B2 cobalt aluminide(110) slab, 16.1 Å thick film by DFT-PBE => average nearest-neighbor distance ⟨d_NN⟩ 2.443 angstrom, vertical distance between the film's topmost and bottommost nuclei 14.33 angstrom, shortest nearest-neighbor distance 2.396 angstrom
monoclinic ZrTiSeS₅ (Pm, no. 6) by vdW-DF-cx (remark: doubtful: it includes the strain energy of another functional's geometry) => E_form -1.24 eV atom⁻¹
hexagonal ordered W₀.₅Mo₀.₅Te₂ (P-6m2, no. 187), Mo_Te× defect (next to 3 W), relative to the pure elements, supercell of 24 atoms by SevenNet-0 (machine-learned potential) (remark: doubtful: it includes the strain energy of another functional's geometry) => energy of formation 2.21 eV
rhombohedral ordered Ge₁.₅Si₁.₅N₄ (R-3m, no. 166), V_N× defect (next to 3 Ge and 1 Si), relative to the pure elements, supercell of 28 atoms by SevenNet-0 (machine-learned potential) => energy of formation 2.63 eV